Simulation summary

Formula, System, Theory, Remark, Distance from the attacked Si to the molecule's Cl [Å]
hydrogenated amorphous silicon carbonitride (SiCN:H) with 39% H (modelled as Si36N22C28H54), "reaction Si-CH3 + HCl → Si-Cl + CH4 of one molecule with one Si-CH3 bond, at one 1.86 Å bond picked as typical, with the attacked Si bonded to 2 N and 2 C, and the leaving C to 3 H and 1 Si at angles of 110°, 110° and 113° to the bond, in the product", r²SCAN+rVV10, the glass is a bond-switching model, 2.09
hydrogenated a-SiC containing 42 atom % H (Si40C44H60 supercell), "reaction Si-CH3 + HCl → Si-Cl + CH4 of one molecule with one Si-CH3 bond, at one 1.89 Å bond picked for a low product, with the attacked Si bonded to 4 C, and the leaving C to 3 H and 1 Si at angles of 104°, 109° and 122° to the bond, in the product", r²SCAN+rVV10, the glass is a bond-switching model, 2.12
organosilica glass (SiCOH) with Si:CH3 = 3:2 (model composition Si27C18O45H54), "reaction Si-CH3 + HCl → Si-Cl + CH4 of one molecule with one Si-CH3 bond, at one 1.85 Å bond picked for a low product, with the attacked Si bonded to 3 O and 1 C, and the leaving C to 3 H and 1 Si at angles of 111°, 111° and 111° to the bond, in the product", r²SCAN+rVV10, the glass is a bond-switching model, 2.05
7 at.% F-doped silica glass (SiOF) modeled as Si36F8O68, "reaction Si-F + HCl → Si-Cl + HF of one molecule with one Si-F bond, at one 1.57 Å bond picked as typical, with the attacked Si bonded to 1 F and 3 O, and the leaving F to 1 Si, in the product", r²SCAN+rVV10, the glass is a bond-switching model, 2.01
amorphous SiO2 with one OH group per six Si atoms (Si36O75H6 model), "reaction Si-OH + HCl → Si-Cl + H2O of one molecule with one Si-OH bond, at one 1.62 Å bond picked as typical, with the attacked Si bonded to 4 O, and the leaving O to 1 H and 1 Si at an angle of 122° to the bond, in the product", r²SCAN+rVV10, the glass is a bond-switching model, 2.02